Simulation summary

bixbyite In2O3 (No. 206), tellurium-on-oxygen substitution, charge +1, spin 1/2, about C1 symmetry, nucleus: In with 5 O at 2.08 to 2.28 Å and 1 Te at 3.06 Å, 3.06 Å from the atom with the most spin by PBEsol on HSE06 geometries (remark: this charge is never the stable one; the isotropic part lacks core polarization) => ¹¹⁵In isotropic hyperfine constant 632 MHz, ¹¹⁵In anisotropic HF coupling A_aniso (A∥ = A_iso + 2A_aniso) 19.3 MHz
InGaZnO4 (No. 10), zinc-on-gallium antisite neighboring the oxygen vacancy, Ga and Zn ordered in rows, charge 0, spin 1/2, on the O site with 2 Ga and 2 Zn at a mean 1.99 Å, about Cs symmetry, nucleus: In with 6 O at 2.16 to 2.21 Å, 4.86 Å from the atom with the most spin, mean of 2 alike by DD-PBE0 on HSE06 geometries (remark: this charge is never the stable one; the isotropic part lacks core polarization) => ¹¹⁵In isotropic hyperfine constant 53.8 MHz, ¹¹⁵In anisotropic HF coupling A_aniso (A∥ = A_iso + 2A_aniso) 0.85 MHz
zinc-blende InP (F-43m), C on P's site next to Cd on In's site, charge -1, spin 1/2, about C3v symmetry, nucleus: In with 1 C at 2.23 Å and 3 P at 2.59 to 2.61 Å, 2.23 Å from the atom with the most spin, mean of 3 alike by DD-PBE0 on HSE06 geometries (remark: the isotropic part lacks core polarization) => ¹¹⁵In isotropic hyperfine constant -153 MHz, ¹¹⁵In anisotropic HF coupling A_aniso (A∥ = A_iso + 2A_aniso) -3.03 MHz